Cu₂GeS₂Te [Imm2, #44] / WC / bulk modulus K: 73 GPa
BiVO₃ [R3c, #161] / r²SCAN / density of states within about 0.2 eV of the Fermi energy: 0.589 states/eV per atom / spin polarization ratio near the Fermi energy: 100 % / largest single-site spin moment (m_max): 1.872 μB
C₁₀H₆Cl₂N₂S₂ [P1̄, #2], pressurized to 3 GPa / DD-RSH-CAM / calculated Eg^dir: 4.284 eV
SnReS2Se2 [C2/m] / r2SCAN+rVV10 / magnetic moment per atom: 0.4 Bohr magnetons per atom